Simulation summary

When Al1 O4 Os1 (space group No. 14) is calculated with r²SCAN (remark: doubtful), the mean distance from the Os site to its 6 nearest neighbours is 1.952 Å.